Sr2AgAl3 [Cm, no. 8] | phonons alone in r2SCAN, at 300 K | electron λ_mfp (300 K, r2SCAN): 5.1 nm
ZrTaC2 [R-3m, no. 166] | phonons alone in r2SCAN, at 300 K | electron λ_mfp (300 K, r2SCAN): 6.3 nm
AlTi4N3 [P63/mmc] | phonons alone in r2SCAN, at 300 K | electron λ_mfp (300 K, r2SCAN): 12.7 nm
Nd2NiAl4Ge2 [I4/mmm, no. 139] | phonons alone in r2SCAN, at 300 K | electron λ_mfp (300 K, r2SCAN): 8.0 nm
Mg2RhAl4Ge2 [I4/mmm] | phonons alone in r2SCAN, at 300 K | electron λ_mfp (300 K, r2SCAN): 13.2 nm
PmHg2Te [Cmcm, no. 63] | phonons alone in r2SCAN, at 300 K | electron λ_mfp (300 K, r2SCAN): 3.6 nm
Mg2Ga5 [I4/mmm, no. 139] | phonons alone in r2SCAN, at 300 K | electron λ_mfp (300 K, r2SCAN): 12.8 nm
Pd2AgGa [P4/mmm] | phonons alone in r2SCAN, at 300 K | electron λ_mfp (300 K, r2SCAN): 23.4 nm
MgCu2Ga3 [Immm, no. 71] | phonons alone in r2SCAN, at 300 K | electron λ_mfp (300 K, r2SCAN): 8.2 nm
SmAg2Ge2 [I4/mmm] | phonons alone in r2SCAN, at 300 K | electron λ_mfp (300 K, r2SCAN): 14.9 nm
DyIr2Si2 [I4/mmm, no. 139] | phonons alone in r2SCAN, at 300 K | electron λ_mfp (300 K, r2SCAN): 10.1 nm
CaPd5Si [P4/mmm, no. 123] | phonons alone in r2SCAN, at 300 K | electron λ_mfp (300 K, r2SCAN): 29.2 nm